DFT results

compound & space group & system & theory & remark & result \\
\hline
gaseous N,N'-diisopropylacetamidine (HiPr-amd) & - & C atom (bonded to H, N and 2 C; C-N 1.46 Å, C-C 1.52 to 1.53 Å), isolated-molecule calculation & PBEsol ΔSCF on r2SCAN+rVV10 geometries & - & C 1s ionization potential (IP, relative to vacuum, aligned to one experimental line) 291.37 eV; XPS chemical shift of C 1s vs. C bonded to 4 H in CH4(g) 0.53 eV \\
organosilicate glass (SiCOH) with two methyl groups to three Si (modelled as Si27C18O45H54) & - & one N2 molecule, at one cell's bottleneck, centred 1.8 Å from the nearest atom of the undisturbed glass, closest contact N to H 2.45 Å & r2SCAN+rVV10 & the glass is a bond-switching model; the gas only turns or shifts at the saddle; the top is approximate, as no saddle converged & jump distance 0.1 Å; maximum net displacement of a glass atom in the jump over the barrier 0.6 Å; single-hop migration barrier from the shallower site (coarser settings) 0.20 eV; single-hop migration barrier from the deeper site (coarser settings) 0.20 eV \\
zinc blende AlN with Ga on 33.3% of the cation sites & - & stress-free, one quasi-random Al32Ga16N48 cell & r2SCAN+rVV10 & not checked against measurements & energy above the wurtzite phase 30.2 meV per formula unit \\
the reaction BH3* + Cl* → BH2* + HCl* on Cu(111) & - & - & rev-vdW-DF2 & - & breaking B-H bond distance at the TS 1.93 Å; H···Cl distance in the TS geometry (bond making) 1.48 Å; absolute value of the transition-state imaginary frequency, frozen slab 537 1/cm; q_ads(TS), net Bader charge -0.42 e; zero-point vibrational energy correction to the forward reaction barrier -0.14 eV \\
reaction Mo((CH3)3CN)(N(CH3)2)* → Mo((CH3)3CN)* + N(CH3)2* on Si-terminated tetragonal MoSi2(112) & - & - & RPBE//rev-vdW-DF2 & only an estimate, as no saddle converged & activation barrier relative to the adsorbed reactant 0.75 eV \\
fluorite CoSi2(110) with a flat, clean surface & - & 120 Å² surface cell & r2SCAN + Boltzmann transport & this method missed its lab check on pure metals; the bare face reconstructs in this cell & 1 − p, with p the Fuchs specularity parameter (0 for specular reflection) 0.299; surface-scattering contribution to the resistivity–thickness product per surface, thick-film limit, averaged over current directions 5.19 μΩ cm nm; (ρ − ρ_bulk)·d per surface of a thick film, current parallel to [1-10] 1.82 μΩ cm nm; (ρ − ρ_bulk)·d per surface of a thick film, current parallel to [001] 8.68 μΩ cm nm; degree of diffuse electron scattering 1 - p without relaxation (0 when purely specular) 0.231; thickness-normalised excess resistivity Δρ·d for one surface of a thick film, 100% diffuse scattering 17.34 μΩ cm nm \\
gas-phase reaction SiI2(CH3)2 → SiI(CH3)2 + I & - & - & optB88-vdW//PBE0-D3(BJ) & - & reaction enthalpy at 298 K 299.9 kJ mol⁻¹ \\
Ni(cyclo[CCHCHCHCH]) adsorbed on Si-terminated NiSi2(111) & - & - & rev-vdW-DF2 & some starts fell apart, so it may be short-lived & shortest interfacial Ni–Si bond, adsorbate Ni to surface Si 2.35 Å; shortest bond between an Ni atom of the adsorbate and an Ni atom of the surface 2.40 Å; shortest interfacial C–Si bond, adsorbate C to surface Si 1.87 Å; longest Ni-C bond length in the adsorbate 2.12 Å; longest C-C bond length in the adsorbate 1.44 Å \\
gas-phase dissociative electron attachment e⁻ + Mo(EtCp)(CO)(NO) → Mo(EtCp)(CO)⁻ + NO & - & - & PBE0-D3(BJ)//ωB97X-D3(BJ) & not checked against measurements; a ground state's spin is unsure & thermodynamic threshold (T = 0 K) 2.58 eV \\
m-HfO2 (101) slab in vacuum (P21/c, 5 cation layers) & - & before adsorption & r2SCAN+rVV10 & not checked against measurements & average bond length d_avg in cation layer 1 counted from the side where the vacuum level is higher 2.028 Å; average bond length d_avg in cation layer 2 counted from the side where the vacuum level is higher 2.070 Å; average bond length d_avg in cation layer 3 counted from the side where the vacuum level is higher 2.135 Å; average bond length d_avg in cation layer 4 counted from the side where the vacuum level is higher 2.099 Å; average bond length d_avg in cation layer 5 counted from the side where the vacuum level is higher 2.023 Å \\
antipolar orthorhombic (Pbca) HfO2 doped with 12.5 cat.% Ti & - & zero external stress, random alloy modelled by one Hf28Ti4O64 SQS & DFT (r2SCAN) & not checked against measurements & energy relative to the polar orthorhombic Pca2_1 phase -9.6 meV per formula unit \\
reaction Al(C2H5)(Cp)* → Al(Cp)* + C2H5* on Al/Ni-terminated NiAl(110) & - & - & r2SCAN+rVV10//rev-vdW-DF2 & the same calculation in rev-vdW-DF2 missed its lab check & activation barrier relative to the adsorbed reactant 0.23 eV \\
B-tantalum pentoxide & - & As substitutional on O (As(O)), 8f Wyckoff site, 2 Ta neighbours, mean distance 1.92 Å & DFT (r2SCAN) & - & nearest-neighbour As–O distance, charge state +5 1.70 Å; As off-site displacement, q = +5 1.41 Å; nearest-neighbour As–O distance, charge state +3 1.79 Å; As off-site displacement, q = +3 1.23 Å; nearest-neighbour As–Ta distance, charge state -1 2.33 Å; As off-site displacement, q = -1 0.87 Å \\
amorphous gallium-zinc oxide (1:2 Ga:Zn) & - & O atom (bonded to 1 Ga and 2 Zn; 3.55 Å from the defect) at an O vacancy holding one H (charge +1; as H on metal; the missing O was bonded to 2 Ga and 2 Zn; nearest metals Ga at 1.7 Å, Zn at 2.5 Å, Zn at 2.7 Å, Zn at 3.4 Å and Ga at 3.6 Å) & DFT (r2SCAN) & such values missed their lab check; a learned potential made the glass; includes a lasting rearrangement of the glass & NQCC C_Q for ¹⁷O 5.49 MHz; asymmetry parameter η of the electric field gradient tensor 0.37 \\
Ni (nickel) & Fm-3m, no. 225 & S atom adsorption on the (111) surface, hcp-bound S at the A step (2 Ni_edge, 1 Ni_terrace), unreconstructed (557) vicinal with 12.0 Å wide terraces, step coverage 1 S per 7.3 Å & DFT (PBEsol) & not checked against measurements; on a coarse k-mesh; may be a saddle & energy relative to the most stable step site 0.47 eV \\
bare (001) surface of C54-TiSi2 & - & surface Ti atom (bonded to 8 Si, and to S of the adsorbate; level with the adsorbate-free surface's top heavy atom) beside intact adsorbed H2S, adsorption density 0.64 nm⁻² & r2SCAN ΔSCF on r2SCAN+rVV10 geometries & its lab check passed, but had no case like this; the thin slab distorts; the surface is metastable, as it has a lower form; its calibration, in a metal, may not carry over; at best metastable, as a reacted form is lower & binding energy Eb of the titanium 2p3/2 level with respect to the Fermi energy after calibration to one experimental line 453.85 eV \\